Computed values

Mn_Ni in rhombohedral nickel oxide (NiO) (No. 166) (1 in 14) was studied in DFT-PBEsol, where its substitution energy E_sub equals -1.42 eV. Within DFT-HSE06, a neutral Ti vacancy in TiCoAl5 (P4/mmm) (28-atom cell, from the pure elements) (remark: doubtful: it includes the strain energy of another functional's geometry) is found to have an E_form of 1.69 eV. A (100)-oriented surface of orthorhombic BeZn₄Se₃Te₂ (No. 44) (6.1 Å film) was studied in DFT (LDA) (remark: doubtful: it includes the strain energy of another functional's geometry), where its γ_surf equals 0.49 J/m^2. orthorhombic Na₂AgAsS₄ (No. 31) was studied in DFT-PBEsol (remark: doubtful), where its Im(ñ) at 589 nm equals 0.734. Within DFT-r2SCAN, a (100)-oriented surface of tetragonal Ti₂Ni (No. 139) (13.4 Å film) is found to have a γ_surf of 2.41 J/m^2. Within DFT-HSE06, V_In⁰ in a sheet of InNbO₃ (30-atom cell, from the pure elements) (remark: doubtful: it includes the strain energy of another functional's geometry) is found to have an E_form of 1.31 eV. TaWMo2Se8 (Imm2) was studied in HSE06+D3(BJ), where its DOS within ~0.4 eV of E_F equals 0.185 states/eV per atom. La3Pd (Cmcm) was studied in DFT-PBEsol, where its mean atomic volume equals 29.3 Å³ per atom. A (001)-oriented surface of monoclinic RhTaO₄ (No. 13) (5.1 Å film) was studied in r2SCAN+rVV10, where its electron affinity equals 5.41 eV. Within DFT-r2SCAN, CsRbCd2As2 (P4mm) is found to have a second-order elastic constant C44 of 8.49 GPa, a Hill-averaged Poisson ratio of 0.251, an aggregate compressional wave velocity V_P of 2.728 km s⁻¹, an aggregate shear-wave velocity V_S of 1.572 km s⁻¹ and a Debye characteristic temperature from elastic data of 165.5 K. Within HSEsol, the (100) surface of Pb2SeTe (Pmn21) (11.1 Å film) (remark: doubtful: it includes the strain energy of another functional's geometry) is found to have a γ_surf of 0.37 J/m^2. A (110)-oriented surface of orthorhombic Bi₃InTe₆ (No. 36) (9.6 Å film) was studied in DFT-PBEsol, where its γ_surf equals 0.04 J/m^2. monoclinic MgSnPb₃Se₅ (No. 8) was studied in DFT-HSE06, where its theoretical energy gap equals 0.78 eV. Within MS-PBEl, In_Ag⁰ in hexagonal Au₃Ag₂In (No. 187) (24-atom cell) is found to have a DOS within ~0.4 eV of E_F of 0.287 states/eV per atom. Within DFT-r2SCAN, half-Heusler ZrPdGe (F-43m) is found to have a conduction-band effective mass of 0.70 m_0. Within DFT-r2SCAN, AgInSe2 (R3m) is found to have a DOS within ~0.2 eV of E_F of 0.156 states/eV per atom and an average electron speed at the Fermi level of 2.849 10⁵ m/s. A (010)-oriented surface of orthorhombic Ta₃W₂Mo (No. 65) (13.6 Å film) was studied in EAM (force field), where its γ_surf equals 2.14 J/m^2. Bi_Si in cubic Sn₆SiO₈ (No. 216) (1 in 4) was studied in DFT-r2SCAN (remark: doubtful: the cell's symmetry or starting geometry may have kept it from a lower structure), where its substitution energy E_sub equals 6.81 eV. In_Ga (site 3 of 4) in monoclinic Ga₄Al₃AsSb₆ (No. 8) (1 in 12) was studied in DFT-r2SCAN, where its substitution energy E_sub equals 0.11 eV. A (100)-oriented surface of tetragonal Mg₄Zr₅ (No. 139) (9.4 Å film) was studied in DFT-HSE06 (remark: doubtful: it includes the strain energy of another functional's geometry), where its γ_surf equals 1.52 J/m^2. A (010)-oriented surface of monoclinic Ti₅CrN₆ (No. 12) (13.3 Å film) was studied in DFT-PBEsol (remark: not the ground state), where its average nearest-neighbor distance equals 2.040 Å, its slab thickness between the outermost nuclei equals 11.82 Å and its smallest interatomic separation equals 1.970 Å. A freestanding sheet of CuC₄N₂H₄Cl₂ was studied in DFT-PBEsol, where its electron affinity equals 4.81 eV. cubic InNiSb (No. 216) was studied in DFT-HSE06 (remark: doubtful: it includes the strain energy of another functional's geometry), where its enthalpy of formation equals -0.24 eV per atom. Within DFT-HSE06, Te substituting for Br in Tl2PdCl3Br (Amm2) (1 in 4) is found to have a theoretical widest band gap in the vicinity of the Fermi level of 0.772 eV, a theoretical energy gap between occupied and unoccupied states of 0.772 eV, a total magnetic moment per cell of 1 Bohr magnetons and a largest atomic spin magnetic moment of 0.399 Bohr magnetons. cubic NaTl₂AlF₆ (No. 225) was studied in DFT-HSE06, where its theoretical widest band gap in the vicinity of the Fermi level equals 5.679 eV and its theoretical energy gap between occupied and unoccupied states equals 5.679 eV. Within DFT-PBEsol, a (110)-oriented surface of cubic HfRuSb (No. 216) (4.4 Å film) is found to have a γ_surf of 1.62 J/m^2. Within DFT-PBEsol, a (010)-oriented surface of monoclinic PtPdTe₂Se₂ (No. 14) (16.3 Å film) is found to have a theoretical energy gap of 0.00 eV. tetragonal Ag₇Cu₃ (No. 123) was studied in SOGGA, where its DOS within ~0.2 eV of E_F equals 0.280 states/eV per atom. trigonal RbMgBiCl₆ (No. 149) was studied in EV93, where its theoretical widest band gap in the vicinity of the Fermi level equals 4.365 eV and its theoretical energy gap between occupied and unoccupied states equals 4.365 eV. Within DFT-PBEsol, V_Ni⁰ (site 5 of 5) in tetragonal MoFeNi₁₄ (No. 123) (32-atom cell) is found to have an average outward relaxation of the first-neighbor shell around the defect of -0.030 Å and a greatest distance moved by any host atom of 0.090 Å. V_Ni⁰ (site 2 of 5) in tetragonal NbCrNi₁₄ (No. 123) (32-atom cell) was studied in DFT-r2SCAN, where its DOS within ~0.4 eV of E_F equals 1.037 states/eV per atom, its electron spin polarization in an energy window around E_F equals -38.32 %, its total magnetic moment per cell equals 15.65 Bohr magnetons and its largest atomic spin magnetic moment equals 2.513 Bohr magnetons. A (001)-oriented surface of orthorhombic Rb₂CoO₃ (No. 64) (13.0 Å film) was studied in DFT-PBEsol (remark: not the ground state), where its largest atomic spin magnetic moment equals 1.954 Bohr magnetons.